Simulation summary

Compound, Space group, Case, Functional, Remark, Result, experimental value
cinnabar-type HgSe, -, -, HSE06, -, calculated band gap 1.5 eV, HgSe (F-43m): band gap 0.0 eV (zero-gap material)
PbIn2Cl2Br2, "C2/m, monoclinic", +2.4% biaxial strain parallel to (001), LDA, -, mean electron mass 0.50 m_e, -
AgCuIn2, P-6m2, -, LDA, doubtful: it includes the strain energy of another functional's geometry, energy of formation 0.1 eV/atom, -
ZrPt2SSe5, Cm, -, rev-vdW-DF2, doubtful: the gap is so narrow that the bands may be inverted, hole mass (harmonic mean over directions) 0.610 m_e, -
C14H16N2Se6, P-1, at 4 GPa, LAK, -, mean electron mass 1.42 m_e, -
β-oxygen (O), -, P = 0.5 GPa, rev-vdW-DF2, "doubtful: the pseudopotential, basis or grid may have caused an error", volume 17 Å³/atom, -
TaFeAgO6, P312, -, HSE06, -, largest spin moment on one atom 3.102 μB, -
CoPS, P213, -, PBEsol, -, Poisson's ratio (Hill average) 0.190; longitudinal speed of sound in a polycrystal 8.263 km/s; transverse speed of sound in a polycrystal 5.112 km/s; elastic Debye temperature 719.4 K, -